Computed values

Crystal & Space group & Case & Theory & Remark & Result \\
\hline
baddeleyite-type hafnium oxide & - & complex of Hf-site Mg and a missing O atom, charge -1, spin 1/2, on the O site with 3 Hf at a mean 2.08 Å, about C1 symmetry, nucleus: Hf with 6 O at 2.03 to 2.23 Å, with the most spin & r2SCAN on HSE06 geometries & - & net spin on the atom (in its Voronoi cell) 0.340 electrons \\
InGaZnO$_4$ with an amorphous structure & - & Ga atom (neighbours O at 1.85 and 1.89 Å; H at 1.55 Å; nearest metal Zn at 2.69 Å; 1.55 Å from the defect) at an O vacancy holding one H (charge 0; as H on metal; the missing O was bonded to 1 In, 1 Ga and 1 Zn; nearest metals Ga at 1.6 Å, In at 1.8 Å, Ga at 2.6 Å, Ga at 3.5 Å and Ga at 3.6 Å) & DFT (r2SCAN) & not checked against measurements; a learned potential made the glass; the structure isn't a minimum in HSE06; this method's Ga and In couplings were 30 to 70% too small in two measured radicals; the isotropic part lacks core polarization; this form is never the stable one in HSE06 & isotropic ⁶⁹Ga hyperfine coupling -5.0 MHz; principal ⁶⁹Ga hyperfine value (smallest in size) -84.0 MHz; principal ⁶⁹Ga hyperfine value (middle in size) -91.0 MHz; principal ⁶⁹Ga hyperfine value (largest in size) 160 MHz \\
wurtzite GaN containing 33.3 at.% yttrium relative to total cations & - & zero pressure, single Ga$_{32}$Y$_{16}$N$_{48}$ SQS realization, lowest switching path found with all atoms free to move independently, 48 f.u. & DFT (PBEsol) & not checked against measurements & switching barrier 51.1 meV per formula unit \\
gaseous MoCl4(PMe3) & - & name: tetrachloro(trimethylphosphine)molybdenum & binary-encounter-Bethe (BEB) theory on Hartree-Fock orbitals with an ωB97M-V threshold & not checked against measurements; Hartree-Fock's electronic state may differ from DFT's & electron-impact ionization rate coefficient (Maxwellian electrons, kT = 2 eV) 7e-16 m³/s; electron-impact ionization rate coefficient (Maxwellian electrons, kT = 3 eV) 5.4e-15 m³/s; electron-impact ionization rate coefficient (Maxwellian electrons, kT = 5 eV) 3.6e-14 m³/s; electron-impact ionization rate coefficient (Maxwellian electrons, kT = 10 eV) 1.9e-13 m³/s \\
one Zn atom filling a monovacancy 4.6 Å beneath the Mo(100) surface & - & - & rev-vdW-DF2 & - & height of Zn above the clean surface's top atoms -4.60 Å; displacement of Zn from the lattice site 0.01 Å; distance from Zn to the nearest Mo 2.75 Å; Bader charge of Zn -0.16 e; largest displacement of a host atom 0.07 Å \\
CH$_3$CH$_2$CH$_2$* → CH$_3$CHCH$_2$* + H* on Rh(211) & - & - & harmonic transition-state theory on optB88-vdW//rev-vdW-DF2 & the same calculation in rev-vdW-DF2 missed its lab check on barriers & log10 of the forward rate constant in s⁻¹ (200 °C) 11.8; log10 of the forward rate constant in s⁻¹ (300 °C) 11.9; log10 of the forward rate constant in s⁻¹ (400 °C) 12.1; log10 of the backward rate constant in s⁻¹ (300 °C, per site at unit coverages) 7.1 \\
amorphous In-Ga-Zn-O (In:Ga:Zn = 10:1:1) & - & O atom (of a hydroxyl; neighbours Zn at 2.16 Å (which has 4 O), In at 2.31 Å (6 O), In at 2.34 Å (6 O); H at 0.980 Å; 0.98 Å from the defect) at interstitial H (charge -1; as a hydroxyl; nearest metals Zn at 2.5 Å, In at 2.6 Å, In at 2.6 Å, In at 3.0 Å and In at 3.3 Å) & HSE06 ΔSCF on r2SCAN geometries & a learned potential made the glass; it may ionize in a larger cell; metals trap two of the electrons, and in HSE06 such forms are almost never as stable as charge +1; without the cell's charged background, about 0.2 eV higher per unit of positive charge & core-level O 1s binding-energy shift (relative to its element's mean in the defect-free film) 1.35 eV \\
bixbyite In2O3 & Ia-3 & Bi on In's site, in its lowest form at each charge & hybrid DFT (HSE06) & not checked against measurements & transition level above valence band (+1/0) 1.76 eV; pressure coefficient of the transition level's height above the valence band (+1/0) 20 meV/GPa; pressure coefficient of the transition level's depth below the conduction band (+1/0) 17 meV/GPa \\
amorphous Si3N4 with 4.3 NH2 and 4.3 NH per nm² & - & reaction [C8H17O3P]H* + MoCl5 → [C8H17O3P]MoCl4* + HCl at a full inhibitor layer of octylphosphonic acid (bound by OctPO3H2 + NH2* → PC8H18O3* + NH3; 4.3 per nm²), 1.16 nm² cell & rev-vdW-DF2//r2SCAN+rVV10 & not checked against measurements; from a constrained structure, not a true saddle; its edge-sharing tetrahedra may be unusually reactive; one patch of a glass that a learned potential made; the products lie above the transition state; the slab has a lower form & transition-state energy (relative to the separated reactants) 2.03 eV \\
titanium atom in place of aluminum at the Σ5 [001](310) symmetric tilt grain boundary in L12 Al$_3$Sc & - & one solute per 1.06 nm² of boundary area & DFT (r2SCAN) & not checked against measurements & segregation energy from a substitutional site in bulk Al3Sc (negative if bound) (most stable site) -1.29 eV \\
OH-terminated a-WO$_3$ (4.1 OH/nm²) as a model for tungsten native oxide & - & reaction O-H* + MoCl5 → O-MoCl4* + HCl at a full inhibitor layer of (dimethylamino)trimethylsilane (bound by SiMe3(NMe2) + H* → SiC3H9* + C2H7N; 2.7 per nm²), 10 Pa gas pressure, 1.46 nm² cell & transition-state theory on r2SCAN+rVV10 & not checked against measurements; a product has no bond to the surface, and might desorb; a surface atom is drawn up, over an unknown barrier; from a constrained structure, not a true saddle; its electronic state is in doubt; may be too low, as electrons probably enter the slab's coarsely sampled conduction band; one patch of a glass that a learned potential made; the true top may be higher; with estimated vibrations & log10 of the net rate per site in s⁻¹, ignoring competing reactions (250 °C) -20.2; log10 of the net rate per site in s⁻¹, ignoring competing reactions (400 °C) -15.8; log10 of the net rate per site in s⁻¹, ignoring competing reactions (550 °C) -12.9 \\
pair of neutral Mg and Cd atoms in vacuum & - & energy: CM frame, scattering: classical, potential: repulsive part, state: lowest found & scalar-relativistic PBE0 & not checked against measurements & momentum-transfer cross section (at 100 eV) 3.70 Å²; momentum-transfer cross section (at 300 eV) 2.22 Å²; momentum-transfer cross section (at 1000 eV) 1.08 Å²; momentum-transfer cross section (at 3000 eV) 0.517 Å² \\